Calculated properties

Formula, Symmetry, Functional, Electron band mass [m0]
tetragonal Bi2MgSrK2, "P-4m2, no. 115", LDA, 0.09